Relaxed structures from a DFT study of Al(CH3CH(CH2)CH3)2Br adsorbed on Al-terminated D023-ZrAl3(110)

They can include metastable forms and reference structures, such as a clean host or a free molecule. Learned potentials proposed many of the starting structures, and made any amorphous part.

A slab (Al111BrC8H18Zr30), relaxed in rev-vdW-DF2 with the first 80 atoms held:
168
Lattice="16.5987 0 0 -7.5872 14.7631 0 0 0 27.5" pbc="T T F"
Al 8.299 0 6
Al 15.389 0.738 6
Al 5.881 1.476 6
Al 12.971 2.215 6
Al 3.462 2.953 6
Al 10.552 3.691 6
Al 1.044 4.429 6
Al 8.134 5.167 6
Al -1.375 5.905 6
Al 5.715 6.643 6
Al -3.794 7.382 6
Al 3.296 8.12 6
Al 10.386 8.858 6
Al 0.878 9.596 6
Al 7.968 10.334 6
Al -1.541 11.072 6
Al 5.549 11.81 6
Al -3.959 12.549 6
Al 3.131 13.287 6
Al -6.378 14.025 6
Al 3.546 0.37 7.417
Zr 10.692 1.2 7.417
Zr 1.07 1.753 7.417
Al 8.216 2.583 7.417
Al -1.292 3.323 7.417
Zr 5.854 4.153 7.417
Zr 12.831 4.705 7.417
Al 3.379 5.535 7.417
Al 10.47 6.275 7.417
Zr 1.017 7.105 7.417
Zr 7.994 7.658 7.417
Al -1.458 8.488 7.417
Al 5.633 9.228 7.417
Zr -3.82 10.058 7.417
Zr 3.157 10.611 7.417
Al 10.303 11.441 7.417
Al 0.796 12.181 7.417
Zr 7.942 13.011 7.417
Zr -1.68 13.563 7.417
Al 5.466 14.393 7.417
Al 8.299 0 8.834
Al 15.389 0.738 8.834
Al 5.881 1.476 8.834
Al 12.971 2.215 8.834
Al 3.462 2.953 8.834
Al 10.552 3.691 8.834
Al 1.044 4.429 8.834
Al 8.134 5.167 8.834
Al -1.375 5.905 8.834
Al 5.715 6.643 8.834
Al -3.794 7.382 8.834
Al 3.296 8.12 8.834
Al 10.386 8.858 8.834
Al 0.878 9.596 8.834
Al 7.968 10.334 8.834
Al -1.541 11.072 8.834
Al 5.549 11.81 8.834
Al -3.959 12.549 8.834
Al 3.131 13.287 8.834
Al -6.378 14.025 8.834
Zr 3.488 0.276 10.25
Al 10.634 1.106 10.25
Al 1.127 1.846 10.25
Zr 8.273 2.676 10.25
Zr -1.349 3.229 10.25
Al 5.797 4.059 10.25
Al 12.889 4.799 10.25
Zr 3.436 5.629 10.25
Zr 10.413 6.182 10.25
Al 0.96 7.012 10.25
Al 8.051 7.752 10.25
Zr -1.401 8.582 10.25
Zr 5.576 9.134 10.25
Al -3.877 9.964 10.25
Al 3.214 10.704 10.25
Zr 10.36 11.534 10.25
Zr 0.738 12.087 10.25
Al 7.885 12.917 10.25
Al -1.623 13.657 10.25
Zr 5.523 14.487 10.25
Al -3.788 7.375 11.549
Al 8.303 0.003 11.581
Al 5.882 1.476 11.583
Al 3.46 2.963 11.572
Al 1.033 4.432 11.551
Al 10.382 8.861 11.577
Al 7.964 10.338 11.582
Al 5.551 11.811 11.582
Al 3.132 13.289 11.582
Al 15.37 0.754 11.723
Al 12.987 2.21 11.72
Al 10.536 3.698 11.716
Al 8.154 5.157 11.72
Al -1.371 5.895 11.696
Al 5.706 6.654 11.717
Al 3.318 8.108 11.721
Al 0.861 9.594 11.712
Al -1.538 11.068 11.69
Al -3.983 12.565 11.717
Al -6.366 14.016 11.717
Zr 1.082 1.764 13.046
Zr 5.863 4.136 13.047
Zr 12.822 4.727 13.037
Zr 8.004 7.671 13.049
Zr -3.838 10.051 13.032
Zr -1.673 13.575 13.046
Zr 10.692 1.192 13.054
Zr 1.032 7.071 13.086
Zr 3.157 10.612 13.059
Zr 7.932 13.007 13.051
Al 3.468 5.605 13.343
Al 3.498 0.282 13.414
Al 8.271 2.658 13.414
Al -1.317 3.32 13.37
Al 10.407 6.194 13.419
Al -1.414 8.533 13.395
Al 5.613 9.171 13.352
Al 10.344 11.524 13.403
Al 0.734 12.079 13.448
Al 5.519 14.486 13.419
Al 5.888 1.47 14.233
Al 3.487 2.931 14.217
Al 1.1 4.39 14.172
Al 12.771 7.397 14.174
Al 10.38 8.867 14.226
Al 7.969 10.34 14.236
Al 5.544 11.814 14.234
Al 3.129 13.284 14.233
Al 0.718 14.758 14.228
Al 5.714 6.657 14.55
Al 3.372 8.156 14.525
Al -1.582 11.068 14.48
Al 15.384 0.773 14.557
Al 13.013 2.244 14.553
Al 10.553 3.701 14.554
Al 8.139 5.162 14.559
Al -1.426 5.92 14.601
Al 0.904 9.587 14.648
Al -3.98 12.553 14.55
Al -6.375 14.024 14.554
Al 1.194 6.857 15.872
H 3.215 4.611 16.488
H 12.89 5.46 16.519
H -1.321 4.44 16.634
C -1.55 5.525 16.603
H -2.979 7.893 16.655
H 0.9 3.675 16.914
Br 0.461 9.095 17.074
C -2.927 5.775 17.242
H -0.788 5.998 17.253
C 2.732 4.749 17.481
C 2.066 6.133 17.512
C -3.132 7.259 17.549
H 2.166 2.636 17.598
C 1.703 3.633 17.67
H 2.83 6.91 17.717
H 12.456 7.458 17.936
H 13.576 3.858 18.284
H -2.4 7.604 18.299
H 4.619 5.402 18.366
H 1.357 6.195 18.359
H 4.333 3.648 18.488
C 3.846 4.635 18.527
C 13.483 4.932 18.508
H 1.224 3.72 18.659
H 12.492 5.103 18.959
H -2.351 5.186 19.262
H 3.438 4.774 19.542

A slab (Al111BrC8H18Zr30), relaxed in rev-vdW-DF2 with the first 80 atoms held:
168
Lattice="16.5987 0 0 -7.5872 14.7631 0 0 0 27.5" pbc="T T F"
Al 8.299 0 6
Al 15.389 0.738 6
Al 5.881 1.476 6
Al 12.971 2.215 6
Al 3.462 2.953 6
Al 10.552 3.691 6
Al 1.044 4.429 6
Al 8.134 5.167 6
Al -1.375 5.905 6
Al 5.715 6.643 6
Al -3.794 7.382 6
Al 3.296 8.12 6
Al 10.386 8.858 6
Al 0.878 9.596 6
Al 7.968 10.334 6
Al -1.541 11.072 6
Al 5.549 11.81 6
Al -3.959 12.549 6
Al 3.131 13.287 6
Al -6.378 14.025 6
Al 3.546 0.37 7.417
Zr 10.692 1.2 7.417
Zr 1.07 1.753 7.417
Al 8.216 2.583 7.417
Al -1.292 3.323 7.417
Zr 5.854 4.153 7.417
Zr 12.831 4.705 7.417
Al 3.379 5.535 7.417
Al 10.47 6.275 7.417
Zr 1.017 7.105 7.417
Zr 7.994 7.658 7.417
Al -1.458 8.488 7.417
Al 5.633 9.228 7.417
Zr -3.82 10.058 7.417
Zr 3.157 10.611 7.417
Al 10.303 11.441 7.417
Al 0.796 12.181 7.417
Zr 7.942 13.011 7.417
Zr -1.68 13.563 7.417
Al 5.466 14.393 7.417
Al 8.299 0 8.834
Al 15.389 0.738 8.834
Al 5.881 1.476 8.834
Al 12.971 2.215 8.834
Al 3.462 2.953 8.834
Al 10.552 3.691 8.834
Al 1.044 4.429 8.834
Al 8.134 5.167 8.834
Al -1.375 5.905 8.834
Al 5.715 6.643 8.834
Al -3.794 7.382 8.834
Al 3.296 8.12 8.834
Al 10.386 8.858 8.834
Al 0.878 9.596 8.834
Al 7.968 10.334 8.834
Al -1.541 11.072 8.834
Al 5.549 11.81 8.834
Al -3.959 12.549 8.834
Al 3.131 13.287 8.834
Al -6.378 14.025 8.834
Zr 3.488 0.276 10.25
Al 10.634 1.106 10.25
Al 1.127 1.846 10.25
Zr 8.273 2.676 10.25
Zr -1.349 3.229 10.25
Al 5.797 4.059 10.25
Al 12.889 4.799 10.25
Zr 3.436 5.629 10.25
Zr 10.413 6.182 10.25
Al 0.96 7.012 10.25
Al 8.051 7.752 10.25
Zr -1.401 8.582 10.25
Zr 5.576 9.134 10.25
Al -3.877 9.964 10.25
Al 3.214 10.704 10.25
Zr 10.36 11.534 10.25
Zr 0.738 12.087 10.25
Al 7.885 12.917 10.25
Al -1.623 13.657 10.25
Zr 5.523 14.487 10.25
Al 8.302 -0.001 11.583
Al 5.883 1.473 11.584
Al 3.468 2.951 11.583
Al 1.046 4.428 11.582
Al -1.376 5.912 11.576
Al -3.798 7.388 11.574
Al 10.393 8.846 11.613
Al 7.976 10.329 11.567
Al 5.547 11.813 11.578
Al 3.129 13.289 11.583
Al 15.363 0.756 11.719
Al 12.982 2.206 11.718
Al 10.535 3.703 11.724
Al 8.151 5.158 11.722
Al 5.699 6.648 11.717
Al 3.318 8.107 11.72
Al 0.868 9.606 11.715
Al -1.533 11.062 11.705
Al -3.988 12.562 11.748
Al -6.387 14.029 11.673
Zr 1.077 1.766 13.046
Zr 1.024 7.086 13.046
Zr 7.993 7.674 13.044
Zr 3.171 10.62 13.046
Zr 7.919 12.999 13.033
Zr -1.668 13.552 13.045
Zr 10.682 1.193 13.053
Zr 5.852 4.135 13.056
Zr 12.841 4.72 13.052
Zr -3.814 10.039 13.109
Al -1.369 8.564 13.342
Al 0.783 12.121 13.349
Al 3.486 0.245 13.393
Al 8.263 2.66 13.415
Al -1.341 3.239 13.412
Al 3.431 5.604 13.412
Al 10.435 6.244 13.404
Al 5.576 9.145 13.411
Al 10.363 11.538 13.419
Al 5.506 14.474 13.403
Al 5.87 1.452 14.236
Al 3.468 2.941 14.232
Al 1.048 4.421 14.233
Al -1.353 5.892 14.224
Al -3.747 7.344 14.2
Al 7.937 10.345 14.201
Al 5.541 11.816 14.227
Al 3.134 13.288 14.237
Al 0.702 14.757 14.234
Al 10.304 8.886 14.365
Al 0.887 9.607 14.537
Al -1.458 11.095 14.498
Al -6.438 14.05 14.464
Al 15.365 0.743 14.551
Al 12.974 2.212 14.553
Al 10.542 3.711 14.556
Al 8.159 5.175 14.553
Al 5.711 6.648 14.554
Al 3.306 8.107 14.557
Al -3.89 12.543 14.851
Al -3.76 9.686 15.883
H -1.26 8.123 16.479
H 10.024 12.442 16.68
C -3.804 13.075 16.816
H -3.849 14.183 16.792
Br 10.572 8.996 16.891
H -2.761 12.839 17.103
H -3.346 6.896 17.214
C -1.671 8.29 17.497
C -2.557 9.551 17.468
H -1.912 10.452 17.455
H -6.331 14.018 17.503
C -6.217 12.923 17.608
H -1.868 6.139 17.847
C -2.483 7.052 17.883
H -4.7 11.458 17.94
C -4.762 12.561 17.899
H 0.144 9.325 18.134
H 0.169 7.569 18.439
C -0.473 8.465 18.437
H -3.146 9.617 18.402
H 9.708 12.599 18.416
H -2.879 7.154 18.908
C -4.347 13.088 19.279
H -4.404 14.189 19.303
H -0.815 8.642 19.47
H -3.312 12.8 19.517
H -5.002 12.696 20.073

A slab (Al111BrC8H18Zr30), relaxed in rev-vdW-DF2 with the first 80 atoms held:
168
Lattice="16.5987 0 0 -7.5872 14.7631 0 0 0 27.5" pbc="T T F"
Al 8.299 0 6
Al 15.389 0.738 6
Al 5.881 1.476 6
Al 12.971 2.215 6
Al 3.462 2.953 6
Al 10.552 3.691 6
Al 1.044 4.429 6
Al 8.134 5.167 6
Al -1.375 5.905 6
Al 5.715 6.643 6
Al -3.794 7.382 6
Al 3.296 8.12 6
Al 10.386 8.858 6
Al 0.878 9.596 6
Al 7.968 10.334 6
Al -1.541 11.072 6
Al 5.549 11.81 6
Al -3.959 12.549 6
Al 3.131 13.287 6
Al -6.378 14.025 6
Al 3.546 0.37 7.417
Zr 10.692 1.2 7.417
Zr 1.07 1.753 7.417
Al 8.216 2.583 7.417
Al -1.292 3.323 7.417
Zr 5.854 4.153 7.417
Zr 12.831 4.705 7.417
Al 3.379 5.535 7.417
Al 10.47 6.275 7.417
Zr 1.017 7.105 7.417
Zr 7.994 7.658 7.417
Al -1.458 8.488 7.417
Al 5.633 9.228 7.417
Zr -3.82 10.058 7.417
Zr 3.157 10.611 7.417
Al 10.303 11.441 7.417
Al 0.796 12.181 7.417
Zr 7.942 13.011 7.417
Zr -1.68 13.563 7.417
Al 5.466 14.393 7.417
Al 8.299 0 8.834
Al 15.389 0.738 8.834
Al 5.881 1.476 8.834
Al 12.971 2.215 8.834
Al 3.462 2.953 8.834
Al 10.552 3.691 8.834
Al 1.044 4.429 8.834
Al 8.134 5.167 8.834
Al -1.375 5.905 8.834
Al 5.715 6.643 8.834
Al -3.794 7.382 8.834
Al 3.296 8.12 8.834
Al 10.386 8.858 8.834
Al 0.878 9.596 8.834
Al 7.968 10.334 8.834
Al -1.541 11.072 8.834
Al 5.549 11.81 8.834
Al -3.959 12.549 8.834
Al 3.131 13.287 8.834
Al -6.378 14.025 8.834
Zr 3.488 0.276 10.25
Al 10.634 1.106 10.25
Al 1.127 1.846 10.25
Zr 8.273 2.676 10.25
Zr -1.349 3.229 10.25
Al 5.797 4.059 10.25
Al 12.889 4.799 10.25
Zr 3.436 5.629 10.25
Zr 10.413 6.182 10.25
Al 0.96 7.012 10.25
Al 8.051 7.752 10.25
Zr -1.401 8.582 10.25
Zr 5.576 9.134 10.25
Al -3.877 9.964 10.25
Al 3.214 10.704 10.25
Zr 10.36 11.534 10.25
Zr 0.738 12.087 10.25
Al 7.885 12.917 10.25
Al -1.623 13.657 10.25
Zr 5.523 14.487 10.25
Al 5.889 1.472 11.556
Al 3.464 2.943 11.573
Al 1.043 4.429 11.582
Al -1.377 5.903 11.581
Al -3.794 7.38 11.582
Al 10.384 8.858 11.582
Al 7.971 10.331 11.582
Al 5.553 11.807 11.577
Al 3.125 13.293 11.556
Al 8.294 0.006 11.695
Al 15.37 0.75 11.72
Al 12.986 2.209 11.711
Al 10.536 3.696 11.717
Al 8.152 5.153 11.723
Al 5.702 6.652 11.718
Al 3.32 8.105 11.717
Al 0.876 9.601 11.693
Al -1.525 11.073 11.71
Al -3.981 12.561 11.717
Al -6.369 14.015 11.717
Zr 10.698 1.181 13.034
Zr 1.064 1.769 13.048
Zr 5.844 4.14 13.047
Zr 1.011 7.094 13.046
Zr 3.176 10.62 13.037
Zr 7.931 12.999 13.047
Zr 12.833 4.716 13.052
Zr 8.004 7.663 13.05
Zr -3.822 10.058 13.051
Zr -1.7 13.59 13.087
Al 3.459 0.302 13.344
Al 10.317 11.495 13.343
Al 8.246 2.591 13.397
Al -1.342 3.251 13.408
Al 3.428 5.622 13.413
Al 10.418 6.189 13.412
Al -1.398 8.588 13.441
Al 5.591 9.145 13.403
Al 0.755 12.144 13.406
Al 5.526 14.476 13.417
Al 5.84 1.508 14.18
Al 3.445 2.97 14.22
Al 1.04 4.436 14.233
Al -1.379 5.911 14.229
Al -3.792 7.388 14.232
Al 10.393 8.856 14.234
Al 7.966 10.329 14.236
Al 5.559 11.801 14.225
Al 3.176 13.277 14.193
Al 12.976 2.209 14.539
Al 10.518 3.673 14.542
Al 0.914 9.603 14.484
Al -4.05 12.505 14.518
Al -6.379 14.01 14.549
Al 15.384 0.745 14.556
Al 8.14 5.139 14.553
Al 5.712 6.645 14.554
Al 3.316 8.115 14.55
Al -1.572 11.074 14.648
Al 0.77 14.758 14.606
Al -1.905 13.804 15.865
H 2.799 13.626 16.397
H 3.827 1.425 16.568
H 10.937 1.287 16.698
C 0.932 14.743 16.65
H 6.236 2.153 16.85
H 8.351 1.019 16.987
Br -1.307 11.483 17.093
H 0.126 14.155 17.13
C 2.277 14.222 17.199
C 4.353 1.244 17.531
C -2.693 14.569 17.529
C 10.802 0.609 17.556
H 5.111 3.298 17.606
C 5.486 2.264 17.654
H -3.517 13.86 17.74
H 11.794 0.241 17.863
H 1.483 12.391 18.084
H 10.378 1.197 18.387
C 2.104 13.253 18.37
H -1.973 14.435 18.359
H 2.474 0.761 18.532
C 3.32 1.455 18.643
H 6.016 2.132 18.612
H 2.923 2.483 18.631
H 3.079 12.876 18.719
H 1.612 13.761 19.216
H 3.776 1.278 19.631

A slab (Al111BrC8H18Zr30), relaxed in rev-vdW-DF2 with the first 80 atoms held:
168
Lattice="16.5987 0 0 -7.5872 14.7631 0 0 0 27.5" pbc="T T F"
Al 8.299 0 6
Al 15.389 0.738 6
Al 5.881 1.476 6
Al 12.971 2.215 6
Al 3.462 2.953 6
Al 10.552 3.691 6
Al 1.044 4.429 6
Al 8.134 5.167 6
Al -1.375 5.905 6
Al 5.715 6.643 6
Al -3.794 7.382 6
Al 3.296 8.12 6
Al 10.386 8.858 6
Al 0.878 9.596 6
Al 7.968 10.334 6
Al -1.541 11.072 6
Al 5.549 11.81 6
Al -3.959 12.549 6
Al 3.131 13.287 6
Al -6.378 14.025 6
Al 3.546 0.37 7.417
Zr 10.692 1.2 7.417
Zr 1.07 1.753 7.417
Al 8.216 2.583 7.417
Al -1.292 3.323 7.417
Zr 5.854 4.153 7.417
Zr 12.831 4.705 7.417
Al 3.379 5.535 7.417
Al 10.47 6.275 7.417
Zr 1.017 7.105 7.417
Zr 7.994 7.658 7.417
Al -1.458 8.488 7.417
Al 5.633 9.228 7.417
Zr -3.82 10.058 7.417
Zr 3.157 10.611 7.417
Al 10.303 11.441 7.417
Al 0.796 12.181 7.417
Zr 7.942 13.011 7.417
Zr -1.68 13.563 7.417
Al 5.466 14.393 7.417
Al 8.299 0 8.834
Al 15.389 0.738 8.834
Al 5.881 1.476 8.834
Al 12.971 2.215 8.834
Al 3.462 2.953 8.834
Al 10.552 3.691 8.834
Al 1.044 4.429 8.834
Al 8.134 5.167 8.834
Al -1.375 5.905 8.834
Al 5.715 6.643 8.834
Al -3.794 7.382 8.834
Al 3.296 8.12 8.834
Al 10.386 8.858 8.834
Al 0.878 9.596 8.834
Al 7.968 10.334 8.834
Al -1.541 11.072 8.834
Al 5.549 11.81 8.834
Al -3.959 12.549 8.834
Al 3.131 13.287 8.834
Al -6.378 14.025 8.834
Zr 3.488 0.276 10.25
Al 10.634 1.106 10.25
Al 1.127 1.846 10.25
Zr 8.273 2.676 10.25
Zr -1.349 3.229 10.25
Al 5.797 4.059 10.25
Al 12.889 4.799 10.25
Zr 3.436 5.629 10.25
Zr 10.413 6.182 10.25
Al 0.96 7.012 10.25
Al 8.051 7.752 10.25
Zr -1.401 8.582 10.25
Zr 5.576 9.134 10.25
Al -3.877 9.964 10.25
Al 3.214 10.704 10.25
Zr 10.36 11.534 10.25
Zr 0.738 12.087 10.25
Al 7.885 12.917 10.25
Al -1.623 13.657 10.25
Zr 5.523 14.487 10.25
Al 8.295 -0.001 11.582
Al 5.878 1.477 11.584
Al 3.461 2.952 11.583
Al 1.048 4.428 11.584
Al -1.371 5.903 11.578
Al -3.799 7.388 11.559
Al 10.382 8.865 11.625
Al 7.973 10.333 11.553
Al 5.55 11.805 11.575
Al 3.129 13.288 11.582
Al 15.377 0.746 11.719
Al 12.995 2.197 11.718
Al 10.557 3.688 11.676
Al 8.15 5.164 11.706
Al 5.698 6.655 11.714
Al 3.306 8.111 11.718
Al 0.857 9.607 11.721
Al -1.527 11.064 11.72
Al -3.979 12.554 11.726
Al -6.359 14.011 11.726
Zr 10.684 1.186 13.049
Zr 12.855 4.715 13.033
Zr 3.15 10.627 13.047
Zr 7.932 12.997 13.05
Zr 1.08 1.758 13.052
Zr 5.852 4.16 13.066
Zr 1.009 7.094 13.052
Zr 7.993 7.683 13.072
Zr -3.825 10.036 13.051
Zr -1.681 13.575 13.054
Al 10.427 6.197 13.34
Al 3.494 0.286 13.416
Al 8.284 2.699 13.435
Al -1.331 3.24 13.405
Al 3.409 5.605 13.384
Al -1.402 8.568 13.415
Al 5.549 9.146 13.366
Al 10.329 11.463 13.413
Al 0.741 12.108 13.412
Al 5.514 14.475 13.413
Al 8.291 0.011 14.229
Al 5.887 1.485 14.234
Al 3.468 2.954 14.234
Al 1.045 4.425 14.236
Al -1.367 5.897 14.228
Al -3.769 7.369 14.188
Al 7.909 10.354 14.168
Al 5.527 11.821 14.219
Al 3.125 13.292 14.232
Al 10.424 8.798 14.404
Al 10.618 3.682 14.469
Al 5.675 6.642 14.535
Al 3.295 8.116 14.549
Al 15.388 0.74 14.555
Al 12.995 2.208 14.554
Al 8.086 5.213 14.621
Al 0.867 9.606 14.559
Al -1.541 11.064 14.556
Al -3.991 12.534 14.56
Al -6.371 14.003 14.561
Al 8.418 7.878 15.97
H 5.779 9.532 16.336
H 10.98 9.589 16.285
C 10.173 8.934 16.694
H 11.701 6.576 16.763
Br 8.869 5.341 16.978
H -3.798 7.96 17.064
H 9.457 9.699 17.059
H 7.72 10.936 17.072
H 6.452 7.271 17.403
C 7.077 8.187 17.423
C 6.154 9.416 17.375
C 11.994 7.341 17.5
H 6.208 11.573 17.735
C 6.886 10.705 17.756
C 10.811 8.218 17.907
H 4.362 8.324 17.98
H 4.241 10.088 18.206
C 4.924 9.225 18.27
H 12.417 6.817 18.37
H 10.051 7.564 18.371
H 7.596 8.151 18.403
H -4.592 9.926 18.544
H 7.303 10.627 18.775
C 11.241 9.249 18.958
H 5.226 9.107 19.324
H 10.389 9.863 19.286
H 11.668 8.756 19.845
